We ran DFT-PBEsol on H diffusion along the Σ9 (221)[1-10] symmetric tilt grain boundary in bcc Mo (remark: the same calculation in r2SCAN missed its lab check) and found that its energy of the substitutional H above the most stable state of H there is 0.59 eV and its energy of the interstitial H above the most stable state of H there is 0.00 eV.
We ran DFT-r2SCAN on a free-standing [0001] nanowire (d = 0.43 nm) of tungsten monocarbide (P6̄m2) (wire stoichiometry W₂C₂, 4 atoms in the 1D unit cell) (remark: partly reconstructed from the ideal cut; magnetic here, unlike the bulk, perhaps spuriously) and found that its mean change in bond length on relaxing from the ideal cut is -9.2 % and its largest distance between nuclei across the wire is 4.1 Å.